Calculated properties

According to r2SCAN, Mo2 W3 [C2/m, #12] has a volume of 15.9 Å³/atom.